[G0W0@ωB97X-D3(BJ)//ωB97X-D3(BJ)] gaseous MoCl3Br2, name: dibromotrichloromolybdenum (remark: not checked against measurements): binding energy of occupied level 13 (counted from the highest, with levels of like energy grouped) = 14.0 eV, binding energy of occupied level 14 (counted from the highest, with levels of like energy grouped) = 14.0 eV, binding energy of occupied level 15 (counted from the highest, with levels of like energy grouped) = 14.3 eV, binding energy of occupied level 16 (counted from the highest, with levels of like energy grouped) = 14.9 eV, binding energy of occupied level 17 (counted from the highest, with levels of like energy grouped) = 24.3 eV, binding energy of occupied level 18 (counted from the highest, with levels of like energy grouped) = 24.6 eV
[G0W0@ωB97X-D3(BJ)//ωB97X-D3(BJ)] gaseous SiCl2Br, name: bromodichlorosilyl radical (remark: not checked against measurements): binding energy of occupied level 13 (counted from the highest, with levels of like energy grouped) = 25.6 eV, binding energy of occupied level 14 (counted from the highest, with levels of like energy grouped) = 26.4 eV
[G0W0@ωB97X-D3(BJ)//ωB97X-D3(BJ)] gaseous Cu(nacnac)(NCMe), name: (acetonitrile)(N,N'-dimethyl-2,4-pentanediiminato)copper (remark: not checked against measurements): binding energy of occupied level 13 (counted from the highest, with levels of like energy grouped) = 13.1 eV, binding energy of occupied level 14 (counted from the highest, with levels of like energy grouped) = 13.5 eV, binding energy of occupied level 15 (counted from the highest, with levels of like energy grouped) = 13.5 eV, binding energy of occupied level 16 (counted from the highest, with levels of like energy grouped) = 13.7 eV, binding energy of occupied level 17 (counted from the highest, with levels of like energy grouped) = 13.9 eV, binding energy of occupied level 18 (counted from the highest, with levels of like energy grouped) = 14.3 eV
[G0W0@ωB97X-D3(BJ)//ωB97X-D3(BJ)] gaseous GeF4(NHMe2), name: (dimethylamine)tetrafluorogermanium: binding energy of occupied level 13 (counted from the highest, with levels of like energy grouped) = 17.8 eV, binding energy of occupied level 14 (counted from the highest, with levels of like energy grouped) = 18.6 eV, binding energy of occupied level 15 (counted from the highest, with levels of like energy grouped) = 19.9 eV